Simulation summary

r2SCAN meta-GGA gives FeCoB2 in Pmc2_1 (remark: the magnetic order is undecided) a magnetic moment per atom of 0.0 Bohr magnetons per atom. r2SCAN meta-GGA gives ZrFe3Co3Ga6 in P-1 (remark: the magnetic order is undecided) a magnetic moment per atom of 0.0 Bohr magnetons per atom. r2SCAN meta-GGA gives TiCoSi in Pnma a magnetic moment per atom of 0.3 Bohr magnetons per atom. r2SCAN meta-GGA predicts that NbNiB3 in Cmcm (remark: the magnetic order is undecided) has a magnetic moment per atom of 0.0 Bohr magnetons per atom. In the lab, MgMn2O4 (phase not stated) shows a saturation moment per atom of 0.029 μB (4.2 K, approximate). r2SCAN meta-GGA predicts that magnesium manganese(III) oxide (MgMn2O4) in I4_1/amd has a magnetic moment per atom of 0.0 Bohr magnetons per atom. r2SCAN meta-GGA predicts that Cd2ZnO3 in Imm2 has a magnetic moment per atom of 0.0 Bohr magnetons per atom. r2SCAN+rVV10 gives ordered In0.2Al0.8Sb in I-4 a magnetic moment per atom of 0.0 Bohr magnetons per atom. r2SCAN meta-GGA gives Mg2BeN2 in I4/mmm a magnetic moment per atom of 0.0 Bohr magnetons per atom.